{"compound": "Cs2CrBr2Cl4", "space_group": "Fmmm", "method": "r2SCAN+U+rVV10", "electric field gradient V_zz at Cs [×10²¹ V/m²]": 1.59, "Cs-site field-gradient asymmetry parameter": 0.91, "magnitude of e²qQ/h at the Cs site [MHz]": 0.132, "highest-frequency Cs NQR line [MHz]": 0.026, "electric field gradient V_zz at Cr [×10²¹ V/m²]": -4.28, "Cr-site field-gradient asymmetry parameter": 0.46}